First-principles data

vanadium in place of an nickel atom in amorphous Ni55W45, mean value over the sites sampled / r2SCAN (remark: not checked against measurements; a learned potential made the glass; only 2 sites gave a value; sites were chosen for an easy hop of the host's atom) / E_bind to an adjacent Ni vacancy (> 0 for attraction): -0.09 eV
4H-SiC(0001) surface with each topmost Si atom terminated by one OH group, band of the Si-O stretch of OH bonded to Mo and Si (2 modes per cell) at the reacting site after the step O-H* + MoO2Cl2 → O-MoO2Cl* + HCl, computational cell 1.0 nm² in area / rev-vdW-DF2 (remark: an idealized termination; the product may have lower forms) / mean harmonic wavenumber weighted by IR intensity: 764 1/cm